Benchmark for Eu3Ga2As4 (C2/c)

Density. Calculations give 6.54 g/cm³ with r2SCAN+rVV10 and 6.36 g/cm³ with PBE. Experiment gives 6.327 g/cm³ (monoclinic, single crystal, 200 K, calculated from X-ray cell).